DFT results

compound	system	functional	remark	¹⁷O quadrupolar coupling constant C_Q [MHz]	quadrupolar asymmetry parameter ηQ
a-InGaZnO4 at a low density of 4.75 g/cm³	O atom (bonded to 2 In and 1 Ga; 3.48 Å from the defect) at interstitial H (charge -1; as H on metal; nearest metals In at 1.8 Å, Ga at 2.8 Å, In at 3.1 Å, In at 3.1 Å and Zn at 3.2 Å)	DFT-r2SCAN	such values missed their lab check; a learned potential made the glass; usually not the lowest form at this charge	3.21	0.51